Simulation summary

K₂NaFeO₃ in Cmme / r²SCAN+U / effective electron mass in the a direction: 0.51 m0 / electron effective mass along c: 0.67 m0 / effective mass of electrons along the crystallographic b axis: 0.73 m0
Au₆InAl₃ in P2₁/m / DFT-r2SCAN / mean Au Bader volume: 24.4 Å³ / mean In Bader volume: 18.1 Å³ / mean Al Bader volume: 6.8 Å³